r2SCAN+rVV10 gives the reaction Si-H* + Hf(NEt2)4 → Si-Hf(NEt2)3* + HNEt2 (ligand exchange on a hydrogen-ended surface) on H-terminated Si(100)-(2×1) with one H per dimer atom (surface supercell of 1.18 nm²) (remark: not checked against measurements) an adsorption energy of the reactant before it reacts (negative values mean binding) of -0.89 eV, a reaction energy ΔE, separated reactants → separated products of -0.14 eV, an E(separated products, best site found) − E(separated reactants) of -0.28 eV, a reaction energy from separated reactants to adsorbed products, before desorption of -0.47 eV and an E_des of the gaseous product of 0.32 eV.
HSE06-D3(BJ)//r2SCAN+rVV10 with a CCSD(T) cluster correction gives the etch step (*O)3SiF + ClF3(g) → (*O)2SiF2 + *OClF2 (ClF3 breaking the Si-O back bond) on amorphous SiO₂ slab terminated with OH at an areal density of 4.1 nm⁻² (Si center, neighbors before reaction F (1.59 Å), O (1.60 Å), O (1.61 Å) and O (1.63 Å), scission of the 1.63 Å bond, 1.45 nm² cell) (remark: not checked against measurements; one patch of a glass that a learned potential made; one site of one small amorphous model; the reference surface relaxed to a lower form; the surface is metastable, as it has a lower form) a ΔE_ads prior to reaction (< 0 when bound) of -0.58 eV and a ΔE (separated reactants → product) of -1.24 eV.